According to DFT (LDA), SrRuIrSi2 in I-4m2 has a density of states within about 0.4 eV of the Fermi energy of 0.405 states/eV per atom.
At the DFT (r2SCAN) level, Ba2CoAgN in P4/mmm shows a density of states within about 0.4 eV of the Fermi energy of 0.468 states/eV per atom.
According to hybrid DFT (HSE06), a neutral vacancy on the yttrium sublattice (next to 2 Ga, 6 In and 6 Y) in Y6In5Ga in C2/m (periodic cell with 36 atoms) has a density of states within about 0.4 eV of the Fermi energy of 0.448 states/eV per atom.
According to DFT (PBEsol), a neutral Mg interstitial in Mg3Hf2 in R-3m (35-atom cell) has a density of states within about 0.4 eV of the Fermi energy of 0.665 states/eV per atom.
At the DFT (LDA) level, Pb substituting for Y in ThSi2-type YSi2 in I41/amd (1 in 10) shows a density of states within about 0.4 eV of the Fermi energy of 0.432 states/eV per atom.
According to DFT (PBEsol), a neutral Cu-on-Mg antisite (next to 5 Cu and 3 Ir) in Mg3IrCu2 in P-3m1 (48-atom cell) has a density of states within about 0.4 eV of the Fermi energy of 0.324 states/eV per atom.
At the hybrid DFT (HSE06) level, a magnesium-for-bismuth substitution (4-fold site) in LaPdBi2 in C2/m (site fraction 1/16) shows a density of states within about 0.4 eV of the Fermi energy of 0.417 states/eV per atom.
According to r2SCAN+rVV10, a neutral vacancy on the cobalt sublattice (12-fold site) in Co9B2Si4 in I-42m (periodic cell with 30 atoms) has a density of states within about 0.4 eV of the Fermi energy of 0.548 states/eV per atom, a spin polarization near EF of -24.09 %, a net spin magnetisation per cell of 11.08 μ_B and a largest single-site spin moment (m_max) of 1.032 μ_B.
At the optB88-vdW level, TiNi2ZnAl4 in C2/m shows a density of states within about 0.4 eV of the Fermi energy of 0.426 states/eV per atom.
According to hybrid DFT (HSE06), an aluminum-for-iron substitution (next to 4 Fe and 8 Pd) in Fe3Pd4Ni in C2/m (site fraction 1/12) (remark: doubtful: the cell isn't fully relaxed) has a density of states within about 0.4 eV of the Fermi energy of 0.260 states/eV per atom, a spin polarization near EF of -29.62 %, a net spin magnetisation per cell of 45.39 μ_B and a largest single-site spin moment (m_max) of 3.631 μ_B.
At the SG4 level, Pd2Ag7 in P-31m (remark: doubtful) shows a density of states within about 0.4 eV of the Fermi energy of 0.362 states/eV per atom.
According to optPBE-vdW, Sr2AuCu3Sn4 in P-4m2 has a density of states within about 0.4 eV of the Fermi energy of 0.427 states/eV per atom.
At the DFT (r2SCAN) level, CoAg in P-3m1 shows a density of states within about 0.4 eV of the Fermi energy of 0.605 states/eV per atom, a spin polarization near EF of -56.77 % and a largest single-site spin moment (m_max) of 2.069 μ_B.
At the hybrid DFT (HSE06) level, LaRh2Pt3 in Cmmm shows a density of states within about 0.4 eV of the Fermi energy of 0.529 states/eV per atom.
According to hybrid DFT (HSE06), neutral antisite aluminum on the palladium sublattice in Sr2PdAl in R3m (periodic cell with 28 atoms) (remark: doubtful) has a density of states within about 0.4 eV of the Fermi energy of 0.705 states/eV per atom.
According to BEEF-vdW, a boron-for-carbon substitution in Ni6Zn2C in P4/mmm (site fraction 1/4) has a density of states within about 0.4 eV of the Fermi energy of 0.662 states/eV per atom.